First-principles data

HgZnSn2Sb4 (space group I-4)
functional: HSE06, intrinsic part, bands filled at 300 K
spin Hall conductivity (HSE06): 7 ħ/e S/cm
HSE06 intrinsic SHC for a spin current polarized along its flow direction: 5 ħ/e S/cm

lithium cobalt(II) phosphate (LiCoPO₄) (space group #9)
functional: r2SCAN+U
incompressibility: 65 GPa

Tl₃BSe₂S (space group #11)
functional: r2SCAN+rVV10 with the gap of HSE06, with independent particles
maximum refractive index over all polarization directions at a wavelength of 1550 nm: 3.15

SiC₄N₄H₁₀ (space group #4)
functional: HISS
calculated electronic band gap at the HISS level: 7.56 eV
calculated excess of the smallest direct bandgap over the fundamental bandgap at the HISS level: 0.00 eV

Zr₂(PO₄)₂(SeO₄) (space group #7)
functional: a fit to the RPA's screening (on r2SCAN's bands)
range-separation parameter of the model dielectric function: 1.30 Å⁻¹

Hf₂(CN₂)N₂ (space group #164)
functional: a calculation of effective masses (r2SCAN on HSE06's structure, without spin-orbit coupling)
splitting between the spin-up and spin-down conduction band minima: 0.00 eV
energy of the next band above the CBM at the same k-point, relative to the CBM: 1.38 eV
smallest separation ΔE_min to the next band for near-edge hole states: 0.60 eV
hole effective mass in the lightest direction: 0.65 m₀
m_h* along the heaviest direction: 3.06 m₀
splitting between the spin-up and spin-down valence band maxima: 0.00 eV

GaCrSe₃ (space group #62)
functional: r2SCAN
enthalpy of formation: -0.8 eV per atom

PdV₂O₆ (space group #2), temperature: 300
functional: Boltzmann equation in r2SCAN+U
Tr(κ_ph)/3 at room temperature from the phonon Boltzmann equation at the r2SCAN+U level: 7.98 W m-1 K-1
r2SCAN+U phonon thermal conductivity at room temperature in the direction of poorest heat conduction: 5.08 W m-1 K-1
lattice thermal conductivity anisotropy κ_max/κ_min at room temperature (r2SCAN+U): 2.09
average frequency-normalised phonon broadening at room temperature at the r2SCAN+U level: 1.9 %
wave-like tunneling fraction of the lattice thermal conductivity at room temperature from the Boltzmann transport equation with r2SCAN+U: 4.46 %

Zn₂NiSeO₆ (space group #15)
functional: Boltzmann equation in the hybrid HSE06
remark: without scattering by spins
anisotropy factor κ_lat(max)/κ_lat(min) at room temperature from the BTE with the HSE06 hybrid functional: 1.40
HSE06-BTE phonon thermal conductivity at room temperature, minimised over all directions: 10.34 W m-1 K-1
direction-averaged lattice thermal conductivity κ_lat at room temperature from the HSE06 phonon BTE: 12.75 W m-1 K-1
directionally averaged HSE06 κ_L at room temperature with 20 nm grains: 2.97 W m-1 K-1

NaGaTeO₅ (space group #15)
functional: r2SCANh
magnetization M: 0.0 μ_B/atom

ZnSnSbP (space group #9)
functional: strained cells' stresses (r2SCAN+rVV10)
AMSET input longitudinal modulus: 107 GPa

SnPN₃ (space group #4)
functional: HSE06
calculated direct gap E_g^dir: 4.25 eV

Cs₂Ag₂HfS₄ (space group #21)
functional: PBEsol, with HSE06's band energies
momentum relaxation time τ_m for holes: 4 fs
full-matrix-element hole mobility along the axis where it is largest: 12 cm² V⁻¹ s⁻¹
magnitude of the thermoelectric power α for hole doping of 10¹⁸ cm⁻³ within that model: 570 uV/K
hole density-of-states effective mass (HSE06 bands): 2.30 m₀
n-type weighted mobility μ_n(m_d*/m_0)^(3/2): 22 cm² V⁻¹ s⁻¹
product of the hole mobility and the 3/2 power of the relative DOS effective mass: 28 cm² V⁻¹ s⁻¹

Ba₂NdSbO₆ (space group #148), temperature: 300
functional: Boltzmann equation in PET-OMat, on a structure that the potential relaxed and DFT didn't
average κ_L at room temperature (MLIP, BTE): 1.56 W m-1 K-1
κ_L along the highest-κ_L direction (BTE, MLIP, 300 K): 1.65 W m-1 K-1
MLIP-BTE phonon thermal conductivity at room temperature, minimised over all directions: 1.52 W m-1 K-1
ratio of maximum to minimum directional lattice thermal conductivity at room temperature from the Boltzmann transport equation with a machine learning interatomic potential: 1.08
direction-averaged LTC in the isotopically pure limit at room temperature (MLP-based phonon BTE): 1.57 W m-1 K-1
avg. phonon linewidth/frequency (300 K, BTE, ML potential): 4.15 %

Ca2BiO2(AsO4) (space group Cmc21), (010) surface
functional: r2SCAN
E_surf: 0.6 J m-2

Al₂SiTe (space group #122)
functional: r2SCAN with the gap of HSE06, with independent particles
maximum principal long-wavelength index of refraction: 3.07
effective single-oscillator energy: 4.3 eV